With DFT (PBEsol), we obtain for a (100)-oriented surface of cassiterite (stannic oxide) (thickness t = 4.8 Å) a calculated VBM–CBM gap of 1.79 eV. Experimentally, bulk SnO2 (P42/mnm) has a band gap of 3.5 eV (approximate).

With DFT (PBEsol), we obtain for a (10-10)-oriented surface of zirconium mononitride (space group No. 194) (thickness t = 5.5 Å) (remark: doubtful: it includes the strain energy of another functional's geometry) a surface energy of 1.65 J m-2.

With rev-vdW-DF2, we obtain for a sheet of Sn2BiNbO6 (space group R3) (1 layer) a formation enthalpy of -1.81 eV/atom.

With DFT (PBE), we obtain for a Bi substitutional on Ge (Bi_{Ge}) in ordered Ge0.5Sn0.5O2 (space group No. 65) (1 in every 4 substituted) (remark: doubtful: it includes the strain energy of another functional's geometry) a substitution energy of 2.42 eV.